With MACE-MPA-0 (machine-learned potential), we obtain for TaV3Mn2Os2 [#107] a shear modulus (Hill average) of 98.72 GPa, a Young's modulus (Hill average) of 264.2 GPa, a highest zone-centre vibration of the computed cell of 298.7 cm⁻¹, an energy of mixing from Ta2MnOs and V2MnOs in the P4/mmm structure of 32.45 meV/atom, a Poisson's ratio (Hill average) of 0.338 and a longitudinal speed of sound in a polycrystal of 5.644 km/s.

Calculations on a neutral niobium-site vacancy (next to 3 C and 3 N) in TaNb3C2N2 [#187] (supercell of 32 atoms) with r2SCAN meta-GGA yield a mean outward shift of the defect site's first shell of neighbours of 0.061 Å and a largest shift of a host atom of 0.098 Å.